crystal & system & theory & remark & 0 K thermochemical threshold energy [eV] \\
\hline
dissociative electron capture by Co(CF$_{3}$)(CO)$_{4}$ in the gas phase giving Co(CO)$_{4}$ + CF$_{3}$⁻ & - & PBE0-D3(BJ)//ωB97X-D3(BJ) & not checked against measurements; the double hybrid and the other functionals disagree & 0.40 \\
the gas-phase dissociative ionization e⁻ + ZrH(vinyl)3 → ZrH(vinyl)2⁺ + C2H3 + 2 e⁻ & - & ωB97M-V//ωB97X-D3(BJ) & not checked against measurements & 9.63 \\
gas-phase dissociative electron attachment e⁻ + La(OH)(OEt)2 → La(OH)(OEt)⁻ + OEt & - & B2GP-PLYP-D3(BJ)//ωB97X-D3(BJ) & not checked against measurements; a structure keeps a stray imaginary mode & 4.03 \\
the gas-phase dissociative electron attachment e⁻ + PMe2(NEtMe) → PMe2 + NEtMe⁻ & - & ωB97M-V//ωB97X-D3(BJ) & not checked against measurements & 2.40 \\
gas-phase dissociative ionization e⁻ + Zr(OMe)4(OMe2) → Zr(OMe)4⁺ + Me2O + 2 e⁻ & - & PBE0-D3(BJ)//ωB97X-D3(BJ) & not checked against measurements & 9.19 \\
gas-phase dissociative electron attachment e⁻ + ScCp2H → ScCpH + Cp⁻ & - & B2GP-PLYP-D3(BJ)//ωB97X-D3(BJ) & not checked against measurements & 2.85 \\
the gas-phase dissociative electron attachment e⁻ + CrO2(OH)(OtBu) → CrO2(OH) + OtBu⁻ & - & r2SCAN-D4//ωB97X-D3(BJ) & not checked against measurements; the double hybrid and the other functionals disagree & 1.79 \\
Ru(CO)$_{3}$⁻ + H$_{2}$O channel of dissociative attachment to Ru(CO)$_{3}$(OH$_{2}$) in the gas phase & - & CCSD(T)//ωB97X-D3(BJ) & not checked against measurements; some of this molecule's thresholds have a large triples correction & -0.80 \\
the gas-phase ion-pair formation e⁻ + Nb(NMe2)2 → Nb(NMe2)⁻ + NMe2⁺ (rearranged) + e⁻ & - & r2SCAN-D4//ωB97X-D3(BJ) & not checked against measurements & 9.02 \\
the gas-phase ion-pair formation e⁻ + SbH2(NMe2) → SbH2⁻ + NMe2⁺ (rearranged) + e⁻ & - & ωB97M-V//ωB97X-D3(BJ) & not checked against measurements & 6.45 \\
gas-phase ion-pair formation e⁻ + Cr(CO)4(SMe2) → Cr(CO)3(SMe2)⁻ + CO⁺ + e⁻ & - & r2SCAN-D4//ωB97X-D3(BJ) & not checked against measurements; the double hybrid and the other functionals disagree & 14.47 \\
the gas-phase ion-pair formation e⁻ + Pt(NH2)(acac) → Pt(acac)⁺ + NH2⁻ + e⁻ & acac: acetylacetonato & B2GP-PLYP-D3(BJ)//ωB97X-D3(BJ) & not checked against measurements & 10.01 \\
gas-phase dissociative electron attachment e⁻ + VHEt3 → VEt3⁻ (rearranged) + H & - & ωB97M-V//ωB97X-D3(BJ) & not checked against measurements & 1.25 \\
the gas-phase dissociative electron attachment e⁻ + AsMe2(NEtMe) → AsMe2⁻ + NEtMe & - & B2GP-PLYP-D3(BJ)//ωB97X-D3(BJ) & not checked against measurements & 1.80 \\
the gas-phase dissociative ionization e⁻ + Si(OH)(OEt)2 → Si(OH)(OEt) + OEt⁺ (rearranged) + 2 e⁻ & - & CCSD(T)//ωB97X-D3(BJ) & not checked against measurements & 9.15 \\
ion-pair production in the gas phase (e + NbCl$_{5}$(C$_{2}$H$_{4}$) → C$_{2}$H$_{4}$⁺ + NbCl$_{5}$⁻ + e) & - & B2GP-PLYP-D3(BJ)//ωB97X-D3(BJ) & not checked against measurements & 7.51 \\
H⁻ + Te(NiPr$_{2}$)⁺ ion-pair channel of gas-phase TeH(NiPr$_{2}$) under electron impact & - & CCSD(T)//ωB97X-D3(BJ) & not checked against measurements; a ground state's spin is unsure & 8.79 \\
gas-phase dissociative electron attachment e⁻ + La(OEt)3 → La(OEt)2 + OEt⁻ & - & ωB97M-V//ωB97X-D3(BJ) & not checked against measurements & 3.08 \\
gas-phase dissociative electron attachment e⁻ + LaEt2(OH) → LaEt(OH) + C2H5⁻ & - & B2GP-PLYP-D3(BJ)//ωB97X-D3(BJ) & not checked against measurements & 2.85 \\
gas-phase dissociative electron attachment e⁻ + SbH2(OSiMe3) → SbH2⁻ + OSiMe3 & - & B2GP-PLYP-D3(BJ)//ωB97X-D3(BJ) & not checked against measurements & 2.25 \\
the gas-phase dissociative ionization e⁻ + VCl3(OSiMe3) → VCl2(OSiMe3)⁺ + Cl + 2 e⁻ & - & r2SCAN-D4//ωB97X-D3(BJ) & not checked against measurements & 11.32 \\
gas-phase dissociative electron attachment e⁻ + Sc(tBu)Cl2 → Sc(tBu)Cl + Cl⁻ & - & ωB97M-V//ωB97X-D3(BJ) & not checked against measurements & 1.78 \\
the gas-phase dissociative electron attachment e⁻ + Te(NH2)(NEt2) → Te(NH2) + NEt2⁻ & - & PBE0-D3(BJ)//ωB97X-D3(BJ) & not checked against measurements & 1.15 \\
the gas-phase ion-pair formation e⁻ + NbCl5(NCMe) → NbCl4(NCMe)⁺ + Cl⁻ + e⁻ & NCMe: acetonitrile & ωB97M-V//ωB97X-D3(BJ) & not checked against measurements & 6.33 \\
the gas-phase ion-pair formation e⁻ + GaCl2(NC4H8) → GaCl(NC4H8)⁺ + Cl⁻ + e⁻ & ligand: pyrrolidino & CCSD(T)//ωB97X-D3(BJ) & not checked against measurements & 7.91 \\
gas-phase ion-pair formation e⁻ + NbF4(NHMe) → NbF4⁻ + NHMe⁺ (rearranged) + e⁻ & - & CCSD(T)//ωB97X-D3(BJ) & not checked against measurements & 7.65 \\
gas-phase dissociative electron attachment e⁻ + CrO2(OH)(OiPr) → CrO(OH)(OiPr)⁻ + O & - & B2GP-PLYP-D3(BJ)//ωB97X-D3(BJ) & not checked against measurements; the double hybrid and the other functionals disagree & 4.70 \\
gas-phase dissociative ionization e⁻ + BMe2(NiPr2) → BMe(NiPr2) + CH3⁺ + 2 e⁻ & - & ωB97M-V//ωB97X-D3(BJ) & not checked against measurements & 14.05 \\
gas-phase electron-impact dissociative ionization of CoCl$_{2}$·THF to neutral CoCl·THF + Cl⁺, with 2 electrons outgoing & thf: tetrahydrofuran & B2GP-PLYP-D3(BJ)//ωB97X-D3(BJ) & not checked against measurements; spin-contaminated & 16.57 \\
gas-phase dissociative ionization e⁻ + WO2(NEt2)2 → WO(NEt2)2 + O⁺ + 2 e⁻ & - & B2GP-PLYP-D3(BJ)//ωB97X-D3(BJ) & not checked against measurements & 20.98 \\
gas-phase dissociative ionization e⁻ + MnCp(C2Me2)(CO) → MnCp(CO)⁺ + MeC≡CMe + 2 e⁻ & C2Me2: 2-butyne & r2SCAN-D4//ωB97X-D3(BJ) & not checked against measurements; a ground state's spin is unsure & 7.95 \\
the gas-phase ion-pair formation e⁻ + Zr(tBu)(OMe)3 → Zr(OMe)3⁺ + tBu⁻ + e⁻ & - & B2GP-PLYP-D3(BJ)//ωB97X-D3(BJ) & not checked against measurements & 8.62 \\